At the PBEsol with a finer k-mesh on r2SCAN+rVV10 geometries level, a wurtzite Al₀.₆₇Sc₀.₃₃N(0001) film sandwiched between two Pt(111) electrodes under short-circuit boundary conditions (8 cation planes thick, ordered alloy with zigzag chains of the rarer cation, fcc Pt strained to fit the film, abrupt single-domain model, with 1/3 H added for each outermost cation at its top interface, polarized toward the top interface) (remark: not checked against measurements; includes any change in the interface's reconstruction) shows an energy change from the stoichiometric interface (relative to H2 at 0 K, uncorrected) of -0.28 eV per H added.